Calculated properties

crystal, case, theory, remark, result
H3O⁺-mediated hydrolytic rupture of the Ge–N bond of the oxidized germanium nitride surface model GeF3-NH2 in aqueous acid, "3 extra explicit H2O, [etchant] = 1 M, associative pathway", ωB97M-V/SMD//B3LYP-D4, this method missed its lab check; the change with temperature is unreliable, largest free energy barrier at 80 °C measured from the reactants or any preceding minimum 101.2 kJ mol⁻¹; base-10 logarithm of the per-bond Eyring rate in s⁻¹ at 80 °C and an etchant concentration of 1 mol L⁻¹ -2.1; largest free energy barrier at 160 °C measured from the reactants or any preceding minimum 101.6 kJ mol⁻¹; base-10 logarithm of the per-bond Eyring rate in s⁻¹ at 160 °C and an etchant concentration of 1 mol L⁻¹ 0.7
"Nb–N bond-breaking step in wet etching of surface-oxidized niobium nitride by aqueous H2O2 (NbO(OH)2-NHNbO(OH)2 cluster, no O–O scission)", "3 extra explicit H2O, [etchant] = 1 M, incoming ligand coordinates to the metal first", ωB97M-V/SMD//B3LYP-D4, "this method missed its lab check; the change with temperature is unreliable; the metal has fewer neighbors than in many solids, so may react far more easily than its film; the metal may hold too few waters; ωB97M-V's barriers on metals are below measured ones; forms with a further bridge, which can be much lower, were left out", largest free energy barrier at 80 °C measured from the reactants or any preceding minimum 7.3 kJ mol⁻¹; base-10 logarithm of the per-bond Eyring rate in s⁻¹ at 80 °C and an etchant concentration of 1 mol L⁻¹ 11.8
neutral Ge–Si bond hydrolysis in GeH2F–SiH3 (SiGe cluster model) in water, "model with 3 extra explicit waters, reacting directly in pure water without forming an adduct", ωB97M-V/SMD//B3LYP-D4, this method missed its lab check; the change with temperature is unreliable; ωB97M-V's barriers for Ge and SiGe are far above those from measured etch rates, largest free energy barrier at 80 °C measured from the reactants or any preceding minimum 174.2 kJ mol⁻¹; log10 of the pseudo-first-order Eyring rate constant per bond in s⁻¹ at 80 °C in pure water -12.9; largest free energy barrier at 160 °C measured from the reactants or any preceding minimum 186.3 kJ mol⁻¹; log10 of the pseudo-first-order Eyring rate constant per bond in s⁻¹ at 160 °C in pure water -9.5
Ge–Ge bond-breaking reaction between water and GeH(GeH3)2-GeH3 (a cluster representing germanium) under aqueous conditions with NH3 as the assisting species, "1 M etchant, +3 explicit H2O, direct reaction, no adduct formed", ωB97M-V/SMD//B3LYP-D4, this method missed its lab check; the change with temperature is unreliable; ωB97M-V's barriers for Ge and SiGe are far above those from measured etch rates, largest free energy barrier at 80 °C measured from the reactants or any preceding minimum 158.6 kJ mol⁻¹; base-10 logarithm of the per-bond Eyring rate in s⁻¹ at 80 °C and an etchant concentration of 1 mol L⁻¹ -10.6
the aqueous cleavage of the Si-Ge bond of SiH2(GeH3)-GeH3 (a cluster model of SiGe) by HF, "2 further explicit waters, etchant at 1 mol/L, associative path", ωB97M-V/SMD//B3LYP-D4, this method missed its lab check; the change with temperature is unreliable; ωB97M-V's barriers for Ge and SiGe are far above those from measured etch rates, largest free energy barrier at 80 °C measured from the reactants or any preceding minimum 114.7 kJ mol⁻¹; base-10 logarithm of the per-bond Eyring rate in s⁻¹ at 80 °C and an etchant concentration of 1 mol L⁻¹ -4.1
the aqueous oxidation of the Ge-Si bond of GeH(SiH3)2-SiH3 (a cluster model of SiGe) by H2O2 with HF, "3 further explicit waters, etchant at 1 mol/L, its parts already together, multistep oxidation", ωB97M-V/SMD//B3LYP-D4, this method missed its lab check; the change with temperature is unreliable; ωB97M-V's barriers for Ge and SiGe are far above those from measured etch rates, largest free energy barrier at 80 °C measured from the reactants or any preceding minimum 136.5 kJ mol⁻¹; base-10 logarithm of the per-bond Eyring rate in s⁻¹ at 80 °C and a pre-associated etchant concentration of 1 mol L⁻¹ -7.3
H3PO4-promoted hydrolytic cleavage of the SiF2-NH bond (Si–N) in cyclic SiF2NH(SiH2NH)3 (a cluster model for silicon nitride) in water, "3 extra explicit H2O, [etchant] = 1 M, associative pathway", ωB97M-V/SMD//B3LYP-D4, this method missed its lab check; the change with temperature is unreliable; ωB97M-V's Si-N barriers are far below those from measured etch rates, largest free energy barrier at 80 °C measured from the reactants or any preceding minimum 80.4 kJ mol⁻¹; base-10 logarithm of the per-bond Eyring rate in s⁻¹ at 80 °C and an etchant concentration of 1 mol L⁻¹ 1.0; largest free energy barrier at 160 °C measured from the reactants or any preceding minimum 80.8 kJ mol⁻¹; base-10 logarithm of the per-bond Eyring rate in s⁻¹ at 160 °C and an etchant concentration of 1 mol L⁻¹ 3.2
H3PO4-assisted hydrolysis of the Si–N bond in the silicon oxynitride cluster model Si(OSiH3)(NH2)2-NHSiH3 in aqueous solution, "3 extra explicit H2O, [etchant] = 1 M, associative pathway", ωB97M-V/SMD//B3LYP-D4, "this method missed its lab check; the change with temperature is unreliable; probably overstates the barrier, as another protonated group would leave first; another of the molecules may react from a side branch more easily; ωB97M-V's Si-N barriers are far below those from measured etch rates", largest free energy barrier at 80 °C measured from the reactants or any preceding minimum 63.6 kJ mol⁻¹; base-10 logarithm of the per-bond Eyring rate in s⁻¹ at 80 °C and an etchant concentration of 1 mol L⁻¹ 3.5; largest free energy barrier at 160 °C measured from the reactants or any preceding minimum 65.8 kJ mol⁻¹; base-10 logarithm of the per-bond Eyring rate in s⁻¹ at 160 °C and an etchant concentration of 1 mol L⁻¹ 5.0